First-principles data

* La11Cu4Zn9 [Cmmm]: DFT (r2SCAN) electrons per atom (filled shells, Zn 3d) 9.9, band centre from the Fermi level (filled shells, Zn 3d) -7.11 eV
* Gd(OH)₂I [P2₁/m, #11]: r2SCAN+rVV10 electrons per atom (filled shells, H 1s) 0.3, band centre from the valence band top (filled shells, H 1s) -7.16 eV, electrons per atom (filled shells, I 5p) 5.4, band centre from the valence band top (filled shells, I 5p) -1.88 eV
* Ti4MoGe3 [I4/mcm]: DFT (r2SCAN) electrons per atom (filled shells, Ge 4p) 3.1, band centre from the Fermi level (filled shells, Ge 4p) -3.37 eV
* Ba4AgZr3O12 [Im-3m]: DFT (r2SCAN) electrons per atom (filled shells, O 2p) 5.1, band centre from the Fermi level (filled shells, O 2p) -2.25 eV
* Ru₂PdZn₉ [P4/mmm, #123]: DFT (r2SCAN) electrons per atom (filled shells, Ru 4d) 8.1, band centre from the Fermi level (filled shells, Ru 4d) -2.15 eV, electrons per atom (filled shells, Pd 4d) 9.6, band centre from the Fermi level (filled shells, Pd 4d) -3.64 eV, electrons per atom (filled shells, Zn 3d) 10, band centre from the Fermi level (filled shells, Zn 3d) -7.77 eV
* InTaOBr2Cl2 [C2]: r2SCAN+rVV10 electrons per atom (filled shells, O 2p) 4.8, band centre from the valence band top (filled shells, O 2p) -3.93 eV, electrons per atom (filled shells, Br 4p) 5.3, band centre from the valence band top (filled shells, Br 4p) -2.36 eV, electrons per atom (filled shells, Cl 3p) 5.3, band centre from the valence band top (filled shells, Cl 3p) -2.99 eV
* Th₃NpN₆ [R3̄, #148]: DFT (r2SCAN) electrons per atom (filled shells, Th 6d) 1.8, band centre from the valence band top (filled shells, Th 6d) -2.41 eV, electrons per atom (filled shells, Th 5f) 0.6, band centre from the valence band top (filled shells, Th 5f) -1.48 eV, electrons per atom (filled shells, Np 6d) 1.9, band centre from the valence band top (filled shells, Np 6d) -2.78 eV
* Y₂Pt₃Al₄Ge [P4̄m2, #115]: DFT (r2SCAN) electrons per atom (filled shells, Ge 4s) 1.3, band centre from the Fermi level (filled shells, Ge 4s) -9.09 eV, electrons per atom (filled shells, Ge 4p) 2.9, band centre from the Fermi level (filled shells, Ge 4p) -4.03 eV
* Na₃RuCl₇ [Cm, #8]: r2SCAN+rVV10 electrons per atom (filled shells, Ru 4d) 6.2, band centre from the valence band top (filled shells, Ru 4d) -3.45 eV, electrons per atom (filled shells, Cl 3p) 5.5, band centre from the valence band top (filled shells, Cl 3p) -2.47 eV
* C₇H₁₂Cl₃CuNO [P1̄, #2]: r2SCAN+rVV10 electrons per atom (filled shells, C 2p) 2.8, band centre from the valence band top (filled shells, C 2p) -4.86 eV, electrons per atom (filled shells, O 2p) 5.0, band centre from the valence band top (filled shells, O 2p) -5.24 eV, electrons per atom (filled shells, Cl 3p) 5.6, band centre from the valence band top (filled shells, Cl 3p) -1.65 eV
* CaMg₂Au₄Ga [R3̄m, #166]: DFT (r2SCAN) electrons per atom (filled shells, Au 5d) 9.8, band centre from the Fermi level (filled shells, Au 5d) -5.01 eV, electrons per atom (filled shells, Ga 4s) 1.5, band centre from the Fermi level (filled shells, Ga 4s) -6.54 eV, electrons per atom (filled shells, Ga 4p) 2.8, band centre from the Fermi level (filled shells, Ga 4p) -4.10 eV
* LaRu₂GeP [I4mm, #107]: DFT (r2SCAN) electrons per atom (filled shells, Ge 4s) 1.3, band centre from the Fermi level (filled shells, Ge 4s) -9.36 eV, electrons per atom (filled shells, Ge 4p) 2.7, band centre from the Fermi level (filled shells, Ge 4p) -3.59 eV, electrons per atom (filled shells, P 3p) 3.3, band centre from the Fermi level (filled shells, P 3p) -4.80 eV